Calculated properties

a-In<sub>2</sub>O<sub>3</sub>, In atom (neighbours O at 2.11, 2.14, 2.20, 2.20 and 2.23 Å; H at 1.90 Å; nearest metal In at 3.11 Å; 1.9 Å from the defect) at interstitial H (charge -1; as H on metal; nearest metals In at 1.9 Å, In at 2.0 Å, In at 2.8 Å, In at 2.8 Å and In at 3.3 Å) by LAK ΔSCF on r2SCAN geometries (remark: not checked against measurements; a learned potential made the glass; usually not the lowest form at this charge; without the cell's charged background, about 0.2 eV higher per unit of positive charge) → In 3d core-level shift (CLS) from the mean In binding energy in the pristine film -0.40 eV
aqueous SiF-CH2 at a corner of the cage Si4(CH2)6, whose other corners bear H, before any attack on the bond shown by the dash by ωB97M-V/SMD//B3LYP-D4 → Wiberg bond order (WBO) of the silicon–carbon bond to the leaving group 0.82, IAO atomic charge at the Si centre 1.64 e, intrinsic atomic orbital (IAO) charge of the departing carbon -1.11 e, HOMO eigenvalue -9.759 eV, ε<sub>LUMO</sub> (orbital may be diffuse) 0.797 eV
trivalent silicon defect bonded to three oxygen atoms near the SiO<sub>2</sub>/Si(001) interface in model 2, 2.6 Å into the amorphous SiO2 from interface 1, total charge 0, reaction: Si• + NH3 → Si-NH2 + H by HISS (remark: one path at one site in one model; the released atom ends up bonded, not free; an end point may not be fully relaxed; a higher saddle may be missing; more than one step, with one saddle converged; not checked against measurements) → forward activation energy 0.47 eV
SiO<sub>2</sub> glass of ordinary density modelled by the bond-switching method, reaction Si-O + NH3 → Si-NH2 + H-O of one molecule with one Si-O bond, breaking one 1.63 Å bond, chosen for its low saddle-point energy, between an attacked Si with 4 O ligands and a leaving O linking 2 Si at an angle of 131° by rev-vdW-DF2 on r2SCAN+rVV10 geometries (remark: barely checked against measurements; the glass is a bond-switching model; probably about 0.2 eV too low, to judge by coupled cluster on molecules) → E(TS) − E(free molecule) − E(empty glass) 0.42 eV, activation energy relative to the molecule's lowest-energy state next to the bond 0.95 eV
reaction Si(CH3)2(N(C(CH3)(NCH3))(CH3))* → Me-amd* + Si(CH3)2* on Ni(111), Me-amd: N,N'-dimethylacetamidinate by r2SCAN+rVV10//rev-vdW-DF2 (remark: not checked against measurements) → reaction energy for separately adsorbed reactants and products -0.05 eV
amorphous Ga-Zn mixed oxide with a molar Ga-to-Zn ratio of 1:2, Zn atom (neighbours O at 1.95, 2.02, 2.03 and 2.06 Å; nearest metal Zn at 3.02 Å; 4.21 Å from the defect) at an O vacancy (charge +1; the missing O was bonded to 1 Ga and 2 Zn; nearest metals Ga at 1.8 Å, Zn at 2.1 Å, Zn at 2.3 Å, Zn at 3.2 Å and Ga at 3.4 Å) by r2SCAN (remark: a learned potential made the glass; it may ionize in a larger cell; this form is never the stable one in HSE06) → s-channel spin population in the atom's projector augmented-wave sphere 0.008 electrons, p-electron spin moment of the atom within its PAW sphere 0.003 electrons, local d spin magnetization in the PAW sphere 0.001 electrons
aqueous cleavage of the Si-O bond of Si((CH2)3NH2)(OH)2-OSiH3 (a cluster model of a low-k film or a silane's monolayer) by HF2⁻, plus 3 explicit H2O, etchant conc. 1 M, proceeding associatively by ωB97M-V/SMD//B3LYP-D4 (remark: this method missed its lab check; the change with temperature is unreliable) → Gibbs free energy barrier at 80 °C (largest rise from the reactants or any preceding minimum) 54.7 kJ mol⁻¹, base-10 logarithm of the per-bond Eyring rate in s⁻¹ at 80 °C and an etchant concentration of 1 mol L⁻¹ 4.8
aqueous oxidation of the Si-H bond of Si(SiH3)(PH2)(OH)-H (a cluster model of silicon with phosphorus) by H2O2, microsolvated by 3 additional H2O, c(etchant) = 1 mol/L, oxidation in multiple steps by LC-ωPBE-D3(BJ)/SMD//B3LYP-D4 (remark: this method missed its lab check) → Gibbs free energy barrier at 25 °C (largest rise from the reactants or any preceding minimum) 136.2 kJ mol⁻¹, base-10 logarithm of the per-bond Eyring rate in s⁻¹ at 25 °C and an etchant concentration of 1 mol L⁻¹ -11.1
clean α-Al<sub>2</sub>O<sub>3</sub>(0001) surface, F atom (in C2H6FSi; bonded to Si, and to Al of the surface) of reacted SiMe3F (split into C2H6FSi (on Al and O) and CH3 (on Al)), coverage 0.73 × 10¹⁴ cm⁻² by PBEsol ΔSCF on r2SCAN+rVV10 geometries (remark: not checked against measurements; other products may be lower) → core-level F 1s binding-energy shift (relative to F bonded to Si in gaseous SiMe3F) 0.84 eV
wurtzite GaN with 25% Sc on the cation sublattice, (0001) thin film under -1% biaxial strain, one quasirandom Ga<sub>36</sub>Sc<sub>12</sub>N<sub>48</sub> supercell by LDA (remark: not checked against measurements) → k_t² 4.9 %
cyclo-CH(O)CHCHCHCH adsorption structure on Co(0001) by rev-vdW-DF2 → net adsorbate charge (Bader partitioning of the electron density) -1.11 e, ΔΦ upon adsorption (1 adsorbate per 0.85 nm²) -1.05 eV, highest harmonic wavenumber of the adsorbate 3081 cm-1
MoOCl<sub>4</sub> on fluorinated m-HfO<sub>2</sub>(-111), surface F density 18.3 × 10¹⁴ cm⁻², undissociated, 0.76 molecules/nm² by r2SCAN+rVV10 (remark: the surface is metastable, as it has a lower form) → min. d(Mo–F), adsorbate Mo to surface F 2.46 Å, largest-magnitude change in Mo-Cl bond length on adsorption (signed) 0.050 Å, largest-magnitude change in Mo-O bond length on adsorption (signed) -0.003 Å
cubic tungsten [No. 229], Ir solute–vacancy exchange jump into a neighboring W site, jump distance 2.74 Å, fractional displacement (0.5, 0.5, 0.5) by RPBE (remark: not checked against measurements) → migration barrier 1.09 eV
gas-phase reaction Ru(C2H5)Cp(CO)2 + cyclo[OSiH2OSiH2OSiH2] → Ru(OSiH2OSiH2OSiH2CH2CH3)Cp(CO)2, second reactant: a molecular model of a siloxane ring of three Si; surface modeled: silica by r2SCAN-D4//ωB97X-D3(BJ) (remark: not checked against measurements) → heat of reaction ΔH at 298 K 76.7 kJ mol⁻¹
single In-for-Al substitution 4.3 Å under the mixed Al–Rh termination of RhAl(110) by r2SCAN+rVV10 on rescaled rev-vdW-DF2 geometries (remark: the same calculation in rev-vdW-DF2 missed its lab check on pure metals) → ΔE<sub>sub</sub> (In from InH<sub>3</sub>(g) − 3/2 H<sub>2</sub>(g), Al to Al(s)) -0.05 eV
amorphous In-Ga-Zn oxide (In:Ga:Zn = 1:1:2), O atom (bonded to 2 In and 2 Zn; 3.54 Å from the defect) at interstitial H (charge +1; as a hydroxyl; nearest metals Ga at 2.4 Å, Zn at 2.5 Å, Zn at 2.6 Å, Zn at 2.8 Å and Ga at 2.9 Å) by HSE06 on r2SCAN geometries (remark: such values missed their lab check; a learned potential made the glass) → ¹⁷O quadrupolar coupling constant C_Q 4.27 MHz
aqueous cleavage of the Si-O bond of SiF3-OSO2OH (a cluster model of SiO2 in sulfuric acid) by water, 3 additional explicit water molecules, pure water, associative mechanism by r2SCAN-D4/SMD//B3LYP-D4 (remark: this method missed its lab check; the change with temperature is unreliable) → log10 of the per-bond transition state theory rate in s⁻¹ at 80 °C in pure H2O 10.5, log10 of the per-bond transition state theory rate in s⁻¹ at 160 °C in pure H2O 10.9
Mg at the (10-12)[1-210] symmetric tilt grain boundary in hcp Ru, one solute atom per 0.69 nm² by PBEsol (remark: only its sign in r2SCAN was checked against measurements) → change in ideal work of separation per segregant atom, Rice-Wang thermodynamic model, segregant remaining at its as-fractured site (negative if embrittling) -0.40 eV
aqueous-phase Si–O bond scission in the SiO<sub>2</sub> model cluster Si(OSiH<sub>3</sub>)(OH)<sub>2</sub>-OSiH<sub>3</sub> by H2O with the assistance of H<sub>2</sub>PO<sub>4</sub>⁻, 3 extra explicit H2O, [etchant] = 1 M, associative alternative to the lowest pathway found by ωB97M-V/SMD//B3LYP-D4 (remark: this method missed its lab check) → Gibbs free energy barrier at 25 °C (largest rise from the reactants or any preceding minimum) 62.0 kJ mol⁻¹
diamond (carbon), Ba<sub>C</sub>, uncharged by HSE06 (remark: from a small supercell, whose images affect the defect strongly) → distance between Ba and its nearest C neighbour 1.90 Å, k<sub>stretch</sub>(Ba–C) for the nearest C 22.7 eV/Å², barium–carbon separation for the 2nd through 4th closest neighboring carbon atoms 2.05 Å, radial force constant k<sub>r</sub> between Ba and each of the 2nd to 4th closest neighbouring C atoms 18.8 eV/Å²
a-InGaZnO (In:Ga:Zn = 1:3:6), O atom (bonded to 1 In, 1 Ga and 2 Zn; 2.95 Å from the defect) at interstitial H (charge -1; as H on metal; nearest metals Ga at 1.6 Å, Zn at 2.0 Å, Zn at 2.1 Å, Zn at 3.2 Å and Zn at 3.3 Å) by HSE06 on r2SCAN geometries (remark: such values missed their lab check; a learned potential made the glass; usually not the lowest form at this charge) → ¹⁷O quadrupolar coupling constant C_Q -3.38 MHz
the gas-phase dissociation InMe2(SiMe3) → InMe(SiMe3) + CH3 by r2SCAN-D4//ωB97X-D3(BJ) (remark: not checked against measurements) → BDE at 0 K 2.38 eV
complex formed between SnCl<sub>2</sub> and SiH<sub>3</sub> prior to the gas-phase abstraction yielding SnCl and SiH<sub>3</sub>Cl, doublet state by PBE0-D3(BJ)//ωB97X-D3(BJ) (remark: not checked against measurements) → enthalpy at 298 K with respect to the infinitely separated reactants -89.6 kJ mol⁻¹
gas-phase dissociation RuCp(allyl)⁺ → RuCp⁺ + allyl by ωB97M-V//ωB97X-D3(BJ) (remark: not checked against measurements) → D(0 K) 2.82 eV
a-InGaZnO<sub>4</sub>, Zn atom (neighbours O at 1.98, 2.03, 2.07, 2.13 and 2.25 Å; nearest metal Ga at 3.02 Å; 2.31 Å from the defect) at interstitial H (charge 0; as H on metal; nearest metals Zn at 1.8 Å, Zn at 2.3 Å, In at 3.2 Å, Ga at 3.2 Å and In at 3.3 Å) by HSE06 on r2SCAN geometries (remark: a learned potential made the glass; the structure isn't a minimum in HSE06; the isotropic part lacks core polarization; this form is never the stable one in HSE06) → contact hyperfine coupling to the Zn-67 nucleus -12.6 MHz, principal ⁶⁷Zn HFCC (smallest in magnitude) -9.5 MHz, principal ⁶⁷Zn HFCC (middle in magnitude) -13.8 MHz, principal ⁶⁷Zn HFCC (largest in magnitude) -14.5 MHz
electron-impact cracking of SiH<sub>2</sub>ClBr gas to SiH<sub>2</sub>Cl⁺ + Br + 2e⁻ by ωB97M-V//ωB97X-D3(BJ) (remark: not checked against measurements) → reaction threshold energy from thermochemistry at 0 K 11.72 eV
SiClOC(CH<sub>3</sub>)(CHC(CH<sub>3</sub>)(O))* → acac* + SiCl* on Co/Si-terminated CoSi<sub>2</sub>(110), acac: acetylacetonate by r2SCAN+rVV10//rev-vdW-DF2 (remark: the same calculation in rev-vdW-DF2 missed its lab check) → E<sub>a</sub> from the adsorbed reactant 0.75 eV
ZnO (wurtzite, P6_3mc), film orientation (0001), biaxial strain +3%, switching path: uniform, via layered hexagonal by RPA@r2SCAN on r2SCAN+rVV10 geometries (remark: not checked against measurements) → barrier height for polarization switching 128.4 meV per formula unit
two-atom system of uncharged Sc and Ni in free space, lowest electronic state found, interaction energy divided by the bare nuclear Coulomb repulsion by scalar-relativistic r2SCAN (remark: not checked against measurements) → screening function of the repulsive pair potential at 0.2 Å 0.257, screening function of the repulsive pair potential at 0.25 Å 0.197, screening function of the repulsive pair potential at 0.3 Å 0.151, screening function of the repulsive pair potential at 0.35 Å 0.119, screening function of the repulsive pair potential at 0.4 Å 0.0959, screening function of the repulsive pair potential at 0.45 Å 0.0787
interstitial O at the coincidence interface of tetragonal MoSi2(110) with β-Si3N4(0001), solute coverage 1 atom per 0.53 nm², 3:1 coincidence cell, 29.9° rotation, Si<sub>3</sub>N<sub>4</sub> strained 3.1% and 2.8% by PBEsol (remark: not checked against measurements; an idealized interface, with no sites tried inside the Si3N4) → segregation energy of the most favorable segregation site, with respect to an interstitial site in bulk MoSi<sub>2</sub> (negative for binding) -3.61 eV
Si(111), with one Cl on each top Si atom, after replacing 5.2 Cl per nm² by F, 1.15 nm² cell by r2SCAN+rVV10 (remark: from a provisional projection) → initial-state average ICOHP of the back bonds to Si left unbroken, for surface Si that gains 1 added F neighbors -5.52 eV, final-state average ICOHP of the unbroken back bonds to Si of surface Si atoms having 1 added F neighbours -5.68 eV
the gas-phase dissociative electron attachment e⁻ + CF3OCF=CF2 → CF3OCCF2⁻ + F, parent molecule: perfluoro(methyl vinyl ether) by CCSD(T)//ωB97X-D3(BJ) (remark: not checked against measurements) → reaction threshold energy from thermochemistry at 0 K 2.42 eV